DFT results

1. Fe₂BiTiO₆ (space group R3, #146): PET-OMat-S (machine-learned potential) elastic stiffness c44 23.88 GPa, Poisson's ratio (Voigt–Reuss–Hill average) 0.376, polycrystalline P-wave velocity 5.460 km/s, isotropic aggregate VS 2.434 km/s, Debye temperature from elastic constants 355.7 K